r2SCAN gives SiO2: α-quartz with 2 C, 1 O and 2 H added, structure 61fada an energy difference ΔE with respect to the starting configuration of -9.27 eV.

r2SCAN predicts that LiSi2N3 (space group Cmc21, no. 36) has an optical dielectric constant calculated with r2SCAN of 4.02.

VASP (PBEsol with hybrid band edges) predicts that magnesium-doped GaN with a dopant concentration of 10^15.8 cm⁻³, grown at 1400 °C and anion share 0.9 has an acceptor level above the valence band maximum of 0.529 eV.

r2SCAN gives Er3Pt2 (space group P-3m1, no. 164) an E_f of -1.21 eV atom⁻¹.

HSE06 predicts that ScGa3N4 (space group P3m1) has a volume per atom of 11.6 Å3/atom.

r2SCAN predicts that BaPt2 (space group Fd-3m, no. 227) has a crystallographic density D_x of 13.74 g/cm³, a formation energy with respect to competing phases of -45 meV/atom, a cohesive energy E_c of 5.32 eV atom⁻¹ and a DOS at the Fermi level of 0.48 per eV per atom.

r2SCAN gives Ti3As2S6 (space group R-3m) a theoretical band-gap energy of 0.00 eV.

VASP (RPBE) predicts that the Pd3Pt/Rh(111) surface (T = 50 °C) has a center of the d band of -2.00 eV, a lowest ΔE for place exchange with the second layer of 0.36 eV, an adsorbate–substrate stretch frequency of on-top CO of 479 cm-1, a temperature at which desorption occurs of 367 K and a θ_CO of 0.30 ML.

r2SCAN+rVV10 predicts that Na2TiCl6 (space group P-31m, no. 162) has a crystallographic density D_x of 2.28 g/cm³, a formation energy with respect to competing phases of 23 meV/atom and a cohesive energy E_c of 3.67 eV atom⁻¹.

r2SCAN+rVV10 predicts that MoGeB (space group Cmcm, no. 63) has an E_f of -0.07 eV atom⁻¹.

VASP (PBEsol) predicts that ZnSe grown in a hydrogen ambient (10^0 bar, 300 °C, anion share 0.31) with N at a doping level of 10^19.4 cm⁻³ has a log₁₀ of the free-hole density n_h in cm⁻³ of 15.30 and a supersaturation (μ − μ_sat) of 0.334 eV.

r2SCAN+rVV10 predicts that Ba3NiGa (space group P-6m2, no. 187) has a theoretical band-gap energy of 0.00 eV.

r2SCAN+rVV10 gives Ba2ZnBr2Cl4 (space group P21, no. 4) a magnetic moment of 0.00 Bohr magnetons per atom.

r2SCAN gives ilmenite-type NaBiO3 a crystallographic density D_x of 6.51 g/cm³, a formation energy with respect to competing phases of -19 meV/atom and a cohesive energy E_c of 3.63 eV atom⁻¹. When NaBiO3 (R-3) is measured, the density is 6.5 g/cm³ (given as relative density).

HSE (33% exact exchange) defect energies in mass action predicts that zinc-doped GaSb containing 40 mol% AlSb, with a dopant concentration of 10^18.9 cm⁻³, after growth in 10^−3 bar of hydrogen at 440 °C and anion share 0.5 followed by annealing at 350 °C (remark: an upper limit) has a log₁₀ of the concentration of compensating charges in cm⁻³ of 12.

r2SCAN gives Co2TiSi (space group Fm-3m, no. 225) a lowest antisite pair formation energy of 2.72 eV.

Our DFT code (r2SCAN, Freysoldt) predicts that HfO2 with an O vacancy on a threefold site next to Ti (Δμ(O) = −3.7 eV) (remark: Fermi level 2 eV below the conduction edge) has a defect formation energy of 1.96 eV.

r2SCAN predicts that a BaPt3(10-14) slab (space group R-3m, no. 166) has a surface formation energy of 1.13 J m⁻².

r2SCAN gives a ZnIn2Al2O7(10-17) slab (space group R3m, no. 160) (remark: may be polar) a surface formation energy of 1.57 J m⁻².

r2SCAN gives HfTiN2 (space group P63/mmc, no. 194) a crystallographic density D_x of 9.88 g/cm³, a formation energy with respect to competing phases of 51 meV/atom, a cohesive energy E_c of 7.03 eV atom⁻¹ and a DOS at the Fermi level of 0.03 per eV per atom.

r2SCAN gives KNa2CuO2 (space group I4mm) a volume per atom of 16.8 Å3/atom.

PBE predicts that the (10-10) surface of NiAs-type PtSb (space group P63/mmc) has a surface formation energy of 0.55 J m⁻².

r2SCAN predicts that AgCuZnCl4 (space group Pc, no. 7) has a magnetic moment of 0.00 Bohr magnetons per atom.

r2SCAN gives BaGa2O4 (space group P21, no. 4) an E_f of -2.45 eV atom⁻¹.